Calculated properties

| crystal | space group | functional | electron effective mass [m₀] |
|---|---|---|---|
| Zr2CoRhAs2 | Pm | DFT-r2SCAN | 2.60 |